Computed values

a tetragonal Hf-Zn-Sn compound HfZn₂Sn(112) slab [P4/mmm] was studied in r²SCAN, where its surface energy equals 1.1 J/m².
orthorhombic Y-Co-Cu compound Y₄Co₃Cu [Pmm2] was studied in r²SCAN (remark: the magnetic order is undecided), where its net magnetic moment equals 0.0 μB per atom.
orthorhombic AlPSe₄ [I222] was studied in HSE06, where its theoretical least direct gap equals 2.90 eV and its density equals 3.00 g/cm³.
a CeScSi-type GeTbTi(001) slab was studied in r²SCAN, where its surface energy equals 0.9 J/m².
rhombohedral Ge₈SeTe₇ [R3m] was studied in r2SCAN+rVV10, where its net magnetic moment equals 0.0 μB per atom.
Within r²SCAN, tetragonal lithium zinc thiophosphate (LiZnPS₄) [I4̄] is found to have a shear modulus of 17 GPa and a Young's modulus of 43 GPa.
Within r²SCAN, orthorhombic dipotassium fluorophosphate (K₂PO₃F) [Pnma] is found to have a bulk modulus of 32 GPa.
rhombohedral aluminum titanium nitride AlTiN₂ [R3̄m] was studied in r²SCAN, where its net magnetic moment equals 0.0 μB per atom.
Within r²SCAN, cubic cobalt gallium germanide Co₂GaGe [Fm3̄m] is found to have a largest atomic moment of 0.83 μB, a magnetisation of 0.36 T, a size of the spin polarisation at Fermi level of 27 % and a lead of parallel spins over the best other order of 50 meV per magnetic atom.
Within r2SCAN+rVV10, K2NaCl3 [P-3m1] is found to have a formation energy of -2.2 eV per atom.
Within r²SCAN, an orthorhombic platinum hafnium silicide Pt₂HfSi(211) slab [Pnma] is found to have a work function of 4.5 eV.
an orthorhombic Sr-Pd-In compound SrPd₂In(111) slab [Pnma] was studied in r²SCAN (remark: perhaps lowered by a distortion), where its surface energy equals 0.9 J/m².
Within r²SCAN, rhombohedral C₃NTi₄ [R3̄m] is found to have a volume of 10 Å³ per atom.
Within r2SCAN+U, MnSc2O4 [Fd-3m] is found to have a theoretical least direct gap of 3.50 eV.
Within HSE06, Mg2InPN4 [Pmn21] is found to have a theoretical least direct gap of 3.24 eV and a theoretical band gap with spin-orbit coupling of 3.22 eV.
tetragonal titanium cobalt arsenide Ti₁₀CoAs₅ [I422] was studied in r2SCAN+DMFT at 600 K with a fixed double counting, paramagnetic, where its paramagnet's gap by DMFT equals 0.0 eV, its mass enhancement by DMFT equals 1.23, its electronic heat capacity coefficient γ by DMFT, per formula unit equals 31.8 mJ/(mol K²), its instantaneous local moment by DMFT equals 1.612 μB and its lasting local moment by DMFT equals 0.21 μB.